Computed values

cubic PtTiSi in No. 216, biaxial ε∥ = +1%, (110) plane
functional: PET-MAD-S 1.6 (machine-learned potential)
mean atomic volume: 17.0 Å³/atom